First-principles data

## trigonal Zn2YbSb2 [P-3m1, #164]
HSE06 results
calculated SOC-corrected band gap: 0.00 eV